Simulation summary

Q: What does transition-state theory on rev-vdW-DF2//r2SCAN+rVV10 give for the reaction O-H* + TiCl4 → O-TiCl3* + HCl on a-TiO<sub>2</sub> with a surface OH coverage of 4.1 per nm² (1.46 nm² slab cell, gas phase at 10 Pa) (remark: this method missed its lab check on sticking probabilities; a higher saddle may lie on the way; one patch of a glass that a learned potential made)?
A: The log10 of the rate constant of the reverse reaction in s⁻¹ at 250 °C is 10.8 and the log10 of the reaction probability at 250 °C is 0.0.

Task: estimate the HSE06-D3(BJ)//r2SCAN+rVV10 result for the reaction O-H* + Ru(chd)(CO)3 → O-Ru(CO)3(chd·H)* (Ru(chd)(CO)3 = tricarbonyl(1,3-cyclohexadiene)ruthenium) at a full inhibitor layer of butylphosphonic acid (bound by BuPO3H2 + OH* → PC4H10O3* + H2O; 0.7 per nm²) on methylated a-SiO<sub>2</sub> slab modeling SiOCH, bearing 2.8 Si-CH<sub>3</sub> groups and 1.4 OH groups per nm² (1.45 nm² surface unit cell) (remark: not checked against measurements; a higher saddle may lie on the way; an unconfirmed saddle; one patch of a glass that a learned potential made; the slab may have a lower form).
Answer: transition-state energy relative to the separated reactants 2.55 eV, activation barrier from the adsorbed state 3.30 eV and shift of the transition-state energy by the inhibitor, inhibited less uninhibited surface, each at its best site 1.96 eV